DFT results

## CdMnCl4, sheet, +2% uniaxial strain in its plane, at right angles to a shortest lattice vector
r2SCAN results
conduction band minimum below the vacuum level: 3.77 eV

## SnS₂, 2D form
PBEsol+D3 results
conduction band minimum below the vacuum level: 5.19 eV